## Sn at the Σ9 (114)[1-10] symmetric tilt grain boundary in fcc Rh, 0.82 solute atoms per nm²
RPBE results
remark: the same calculation in r2SCAN missed its lab check
segregation energy from its most stable site in bulk Rh (negative if bound) (most stable site): -0.60 eV